compound; symmetry; system; functional; remark; result; experiment
Mo₃WS₁₂; Pm; -; rVV10; -; "mass density 3.571 g/cm³; average nearest-neighbour interatomic distance 2.213 Å; cell parameter a 6.041 Å; unit-cell edge length b 4.472 Å; c-axis lattice parameter 14.74 Å; angle between the a and c axes of the conventional cell 90.11 degrees"; -
beta-nickel monoaluminide; -; -2% isotropic strain within the (110) plane; DFT-PBE; -; "mass density 6.047 g/cm³; average nearest-neighbour interatomic distance 2.456 Å; distance from aluminum to the closest atom in its first coordination shell 2.456 Å; largest Al–ligand distance in the first coordination shell 2.508 Å; (110) out-of-plane strain 1.127 %"; unstrained NiAl (B2, Pm-3m): density 5.9 g/cm³
GaAlBi₂O₆; R3; -; DFT-PBEsol; -; "mass density 8.806 g/cm³; average nearest-neighbour interatomic distance 1.995 Å; cell parameter a 5.444 Å; c-axis lattice parameter 13.46 Å; mean distance d_avg of the 6 nearest atoms from the Bi site 2.396 Å"; -
L12 Au₃Pd; -; uniaxially strained by +1.5% along [001]; DFT-PBEsol; -; "mass density 17.69 g/cm³; average nearest-neighbour interatomic distance 2.829 Å; distance from palladium to the closest atom in its first coordination shell 2.829 Å; largest Pd–ligand distance in the first coordination shell 2.860 Å; average lateral strain -0.662 %"; -
Ga4TeSe2S; P3m1; -; PBE+D3(BJ); doubtful; mass density 4.968 g/cm³; -
Re4S5Se3; P3m1; -; PBE+D3(BJ); -; "mass density 8.975 g/cm³; average nearest-neighbour interatomic distance 2.441 Å; cell parameter a 3.150 Å; c-axis lattice parameter 24.58 Å; mean distance d_avg of the 6 nearest atoms from the Re site 2.451 Å"; -
NaAgO; P4/mmm; -; DFT-PBEsol; -; "mass density 5.287 g/cm³; average nearest-neighbour interatomic distance 2.147 Å; cell parameter a 3.372 Å; c-axis lattice parameter 4.056 Å; mean distance d_avg of the 2 nearest atoms from the Na site 2.385 Å"; -
SnMgAs₂; P3m1; -; DFT-PBE; -; "mass density 4.239 g/cm³; average nearest-neighbour interatomic distance 2.613 Å; cell parameter a 4.336 Å; c-axis lattice parameter 7.045 Å; mean distance d_avg of the 4 nearest atoms from the As site 2.663 Å"; -
Na2CsS3; Amm2; -; DFT-PBE; -; "mass density 2.455 g/cm³; average nearest-neighbour interatomic distance 2.594 Å; cell parameter a 5.801 Å; unit-cell edge length b 14.44 Å; c-axis lattice parameter 8.883 Å; mean distance d_avg of the 6 nearest atoms from the Cs site 3.450 Å"; -
SiGe; R3m; -; DFT-PBE; -; "mass density 3.807 g/cm³; average nearest-neighbour interatomic distance 2.410 Å; cell parameter a 3.960 Å; c-axis lattice parameter 38.81 Å; mean distance d_avg of the 4 nearest atoms from the Ge site 2.441 Å"; -
K₂Ge₂Cl₃Br₃; P4̄m2; -; DFT-PBEsol; -; "mass density 3.190 g/cm³; average nearest-neighbour interatomic distance 2.839 Å; cell parameter a 5.291 Å; c-axis lattice parameter 10.59 Å; mean distance d_avg of the 12 nearest atoms from the K site 3.743 Å"; -
In₅NAs₄; Cm; -; DFT-PBE; -; "mass density 5.605 g/cm³; average nearest-neighbour interatomic distance 2.487 Å; cell parameter a 13.97 Å; unit-cell edge length b 4.219 Å; c-axis lattice parameter 10.33 Å; angle between the a and c axes of the conventional cell 120.2 degrees"; -